Computed values

* Y4CuO7 (C2/m): MACE-MPA-0 (machine-learned potential) (remark: without LO-TO splitting) highest zone-center phonon 545 cm⁻¹
* ZnMgGeO4 (Cm, #8), in the MgZnHfO4 lattice: DFT-HSE06 (remark: doubtful: a control may not isolate what it is meant to, or may not be quite as described) calculated smallest direct gap 2.925 eV, median energy of the optical transitions 10.16 eV
* In5Au3Ag3Cu (P3m1, #156): N12 density of states within about 0.4 eV of the Fermi level 0.381 states/eV per atom
* In2B2P3Sb (R3m, #160): LAK (remark: doubtful: it includes the strain energy of another functional's geometry) formation energy 0.04 eV per atom
* Nb2SC MAX phase (P6_3/mmc, #194): PET-MAD-S 1.6 (machine-learned potential) formation energy -0.99 eV per atom
* Ge2Nb2O7 (C2/m, #12): DFT-r2SCAN formation energy -2.16 eV per atom
* Cs2HAuBr6 (I4/mmm, #139): DFT-HSE06 volume 35.2 Å³ per atom
* BaCa3Sn2Sb4 (C2), at 2 GPa: DFT-r2SCAN longest distance from Ca to its first shell of neighbours 3.469 Å, change in volume -4.271 %